{"formula": "LaAgNb4O12", "sg": "P2/c", "xc": "r2SCAN", "density ρ [g/cm3]": 5.54, "energy above the lowest-energy combination of other phases [meV per atom]": 7, "cohesive energy per atom [eV per atom]": 6.54}